With RPBE on r²SCAN geometries, we obtain for amorphous Ni60Nb40 with one Ni atom replaced by Ge (mean across local environments, one per site) (remark: not checked against measurements; a learned potential made the glass; only 2 sites gave a value) a formation energy of the substitutional atom, bulk Ge and Ni references of -0.23 eV.
With PBEsol on r²SCAN geometries, we obtain for amorphous Cu50Ta50 with one Ta atom replaced by Zr (mean across local environments, one per site) (remark: not checked against measurements; a learned potential made the glass; only 2 sites gave a value) a formation energy of the substitutional atom, bulk Zr and Ta references of -0.04 eV.
With RPBE on r²SCAN geometries, we obtain for Si on Ta's site in amorphous Ir45Ta55 (mean over sites) (remark: not checked against measurements; a learned potential made the glass; only 2 sites gave a value) a formation energy of the substitutional atom, bulk Si and Ta references of -0.61 eV.
With RPBE on r²SCAN geometries, we obtain for Zn on W's site in amorphous Ru46W28N26 (mean over sites) (remark: not checked against measurements; a learned potential made the glass; only 2 sites gave a value) a formation energy of the substitutional atom, bulk Zn and W references of 0.95 eV.
With BEEF-vdW on rescaled rev-vdW-DF2 geometries, we obtain for Pd-doped ferromagnetic Ni(100) (one Ni site substituted, 1.7 Å below the surface) (remark: the same calculation in rev-vdW-DF2 missed its lab check on pure metals) an incorporation energy of Pd in place of Ni with respect to crystalline Pd and ferromagnetic crystalline Ni of 0.32 eV and a segregation energy relative to the equivalent site 5.2 Å below the surface (negative if this site is favored) of 0.05 eV.
With RPBE on r²SCAN geometries, we obtain for amorphous Ta40W35Si25 with one W atom replaced by Ta (mean across local environments, one per site) (remark: not checked against measurements; a learned potential made the glass; only 2 sites gave a value) a formation energy of the substitutional atom, bulk Ta and W references of -0.27 eV.
With PBEsol on r²SCAN geometries, we obtain for B on Ru's site in amorphous Ru37Ta37N26 (mean over sites) (remark: not checked against measurements; a learned potential made the glass; only 2 sites gave a value) a formation energy of the substitutional atom, bulk B and Ru references of 0.48 eV.
Calculations on amorphous Ti42Si8N50 with one Ti atom replaced by Zn (mean across local environments, one per site) with RPBE on r²SCAN geometries (remark: not checked against measurements; a learned potential made the glass) yield a formation energy of the substitutional atom, bulk Zn and Ti references of 2.56 eV.
With RPBE on r²SCAN geometries, we obtain for Mg on Ti's site in amorphous TiB2 (mean over sites) (remark: not checked against measurements; a learned potential made the glass) a formation energy of the substitutional atom, bulk Mg and Ti references of 2.07 eV.
Calculations on one hydrogen atom incorporated substitutionally on the silicon sublattice of TiSi2 (C54 phase) 0.5 Å below the Si/Ti-terminated (131) surface (axes a < b < c, H sits at the side of the vacancy, whose formation is included) with RPBE on rescaled rev-vdW-DF2 geometries (remark: the same calculation in rev-vdW-DF2 missed its lab check on pure metals) yield a defect formation energy of substitutional H at Si site, referenced to gaseous ½ H2 and elemental solid Si of 1.31 eV and a segregation energy relative to the equivalent site 4.6 Å below the surface (negative if this site is favored) of -0.89 eV.
Calculations on a substitutional Pd impurity at a lattice site 4.6 Å beneath the (110) surface of Ta with rev-vdW-DF2 (remark: this method missed its lab check on pure metals) yield an energy to replace one tantalum atom with palladium using the elemental solids as reservoirs of -0.81 eV.
Calculations on the Zr_Al defect 4.1 Å beneath the Al/Co-terminated (110) surface of CoAl with r²SCAN+rVV10 on rescaled rev-vdW-DF2 geometries (remark: the same calculation in rev-vdW-DF2 missed its lab check on pure metals; the slab may have a lower magnetic state) yield an energy to replace one aluminum atom with zirconium using the elemental solids as reservoirs of 1.22 eV.
With BEEF-vdW on rescaled rev-vdW-DF2 geometries, we obtain for Ga in place of one Si atom 5.4 Å below the Sc-terminated ScSi(010) surface (axes c < a < b) (remark: the same calculation in rev-vdW-DF2 missed its lab check on pure metals) a substitution energy E_sub with GaH3 gas minus 3/2 H2 as the Ga reservoir and solid Si as the Si reservoir of -0.89 eV.
With rev-vdW-DF2, we obtain for substitutional H on the Ni site 4.4 Å below the Ni-terminated δ-Ni2Si(100) surface (b < a < c setting, H off-centre in the vacancy, vacancy formation included) (remark: this method missed its lab check on pure metals; the clean slab may be magnetic) an E_f(H_Ni) with μ_H = ½ E(H2, g) and μ_Ni from ferromagnetic bulk Ni of 1.75 eV.
With BEEF-vdW on rescaled rev-vdW-DF2 geometries, we obtain for substitutional Sc at the Ti site 0.8 Å below the Si/Ti-terminated TiSi(210) surface (lattice constants b < c < a) (remark: the same calculation in rev-vdW-DF2 missed its lab check on pure metals) an energy to replace one titanium atom with scandium using the elemental solids as reservoirs of 0.00 eV and a segregation energy relative to the equivalent site 5.1 Å below the surface (negative if this site is favored) of -0.23 eV.
With RPBE on rescaled rev-vdW-DF2 geometries, we obtain for Ti in place of one N atom in the top plane of the TiN(100) surface (Ti relaxes off the site) (remark: the same calculation in rev-vdW-DF2 missed its lab check on pure metals; magnetic, but relaxed without spin; metastable, as the impurity lies lower away from the site) a defect formation energy of substitutional Ti at N site, referenced to elemental solid Ti and gaseous NH3 minus 3/2 H2 of 4.16 eV.
With rev-vdW-DF2, we obtain for palladium substituting for a single rhodium atom 0.5 Å beneath the silicon-terminated (011) surface of RhSi in the MnP structure (lattice parameters b < a < c) (remark: this method missed its lab check on pure metals) an energy to replace one rhodium atom with palladium using the elemental solids as reservoirs of 0.17 eV and a segregation energy relative to the equivalent site 3.3 Å below the surface (negative if this site is favored) of -0.20 eV.
Calculations on a single Sc-for-Rh substitution in the uppermost atomic plane of Rh(111) with rev-vdW-DF2 (remark: this method missed its lab check on pure metals) yield an energy to replace one rhodium atom with scandium using the elemental solids as reservoirs of -2.60 eV and a segregation energy relative to the equivalent site 4.3 Å below the surface (negative if this site is favored) of -0.61 eV.
With r²SCAN+rVV10 on rescaled rev-vdW-DF2 geometries, we obtain for a substitutional Pt impurity at a lattice site 2.3 Å beneath the (10-11) surface of Ru (remark: the same calculation in rev-vdW-DF2 missed its lab check on pure metals) an energy to replace one ruthenium atom with platinum using the elemental solids as reservoirs of 0.29 eV and a segregation energy relative to the equivalent site 4.4 Å below the surface (negative if this site is favored) of 0.33 eV.
With r2SCAN, we obtain for amorphous Ti35Al15N50 with one Ti atom replaced by Re (mean across local environments, one per site) (remark: not checked against measurements; a learned potential made the glass) a formation energy of the substitutional atom, bulk Re and Ti references of 3.45 eV.
Calculations on Ir substituting for one Al atom at a depth of 1.1 Å in Al-terminated Al3Ta(110) with rev-vdW-DF2 (remark: this method missed its lab check on pure metals) yield an energy to replace one aluminum atom with iridium using the elemental solids as reservoirs of -0.15 eV and a segregation energy relative to the equivalent site 4.0 Å below the surface (negative if this site is favored) of -0.72 eV.
With r2SCAN, we obtain for Hf on W's site in amorphous W4N (mean over sites) (remark: not checked against measurements; a learned potential made the glass) a formation energy of the substitutional atom, bulk Hf and W references of -0.40 eV.
Calculations on Hf on Cu's site in amorphous Cu50Ta50 (mean over sites) with r2SCAN (remark: not checked against measurements; a learned potential made the glass; only 2 sites gave a value) yield a formation energy of the substitutional atom, bulk Hf and Cu references of 0.60 eV.
With r²SCAN+rVV10 on rescaled rev-vdW-DF2 geometries, we obtain for one rhodium atom incorporated substitutionally on the silicon sublattice of tetragonal MoSi2 at 4.5 Å below the Mo/Si-terminated (110) surface (remark: the same calculation in rev-vdW-DF2 missed its lab check on pure metals) an energy to replace one silicon atom with rhodium using the elemental solids as reservoirs of 2.78 eV.